DFT results

At the PBEsol level, N1 Ti1 (P6$_3$/mmc) (started as wurtzite) shows a calculated VBM–CBM gap of 0.0 eV. Experimentally, N1 Ti1 (rock-salt (B1), Fm-3m) has a band gap of 0 eV (a metal, no gap). At the HSE06 level, AlGe2Sb (I-42d) (+1.6% biaxial strain in the (001) plane) shows a strain along the (001) plane normal of -1.316 %.